DFT-PBEsol predicts that the MgHgSeTe (11-20) surface (R3m) (film thickness 6.7 Å) has an electron affinity (EA) of 4.01 eV.
HSE06@PBE predicts that the Lu₂Si₂O₇ (110) surface (C2/m) (film thickness 10.6 Å) has an electron affinity (EA) of 2.11 eV.
HSE06@PBE gives the (100) surface of YNbO4 (P21) (5.1 Å film) an electron affinity (EA) of 3.40 eV.
DFT-PBE predicts that a sheet of Bi2Sb2SeTe5 (remark: doubtful) has an electron affinity (EA) of 4.43 eV.